CuSmCs2Se3 [C2/m]; the learned potential PET-OMat, at its own relaxed structure and not DFT's; MLFF-relaxed volume 32.85 Å3/atom; formation energy from geometry optimization with a machine learning interatomic potential alone -1.243 eV atom⁻¹; energy above the convex hull after relaxation with a machine-learned potential alone 66 meV atom⁻¹
EuZr2NbN4 [R-3m]; the learned potential PET-OMATPES, at its own relaxed structure and not DFT's; MLFF-relaxed volume 12.63 Å3/atom; formation energy from geometry optimization with a machine learning interatomic potential alone -1.622 eV atom⁻¹; energy above the convex hull after relaxation with a machine-learned potential alone 44 meV atom⁻¹
Gd8Ru8I3 [P-6m2]; the learned potential PET-OMATPES, at its own relaxed structure and not DFT's; MLFF-relaxed volume 28.80 Å3/atom; formation energy from geometry optimization with a machine learning interatomic potential alone -0.488 eV atom⁻¹; energy above the convex hull after relaxation with a machine-learned potential alone 114 meV atom⁻¹
TaHfN3 [Cmcm]; a learned potential, which relaxed it where DFT didn't; MLFF-relaxed volume 10.96 Å3/atom; formation energy from geometry optimization with a machine learning interatomic potential alone -1.404 eV atom⁻¹; energy above the convex hull after relaxation with a machine-learned potential alone -1 meV atom⁻¹
Sn4AuCs5 [I-4]; a learned potential, which relaxed it where DFT didn't; MLFF-relaxed volume 46.43 Å3/atom; formation energy from geometry optimization with a machine learning interatomic potential alone -0.301 eV atom⁻¹; energy above the convex hull after relaxation with a machine-learned potential alone 47 meV atom⁻¹
W3K2O10 [I4/mmm]; the learned potential PET-MAD, at its own relaxed structure and not DFT's; MLFF-relaxed volume 12.66 Å3/atom; formation energy from geometry optimization with a machine learning interatomic potential alone -2.291 eV atom⁻¹; energy above the convex hull after relaxation with a machine-learned potential alone 93 meV atom⁻¹
BaSrF4 [P21/m]; a learned potential, which relaxed it where DFT didn't; MLFF-relaxed volume 16.05 Å3/atom; formation energy from geometry optimization with a machine learning interatomic potential alone -4.188 eV atom⁻¹; energy above the convex hull after relaxation with a machine-learned potential alone 44 meV atom⁻¹
ZrAuRbTe3 [P2_1/m]; the learned potential PET-MAD, at its own relaxed structure and not DFT's; MLFF-relaxed volume 32.70 Å3/atom; formation energy from geometry optimization with a machine learning interatomic potential alone -0.965 eV atom⁻¹; energy above the convex hull after relaxation with a machine-learned potential alone -21 meV atom⁻¹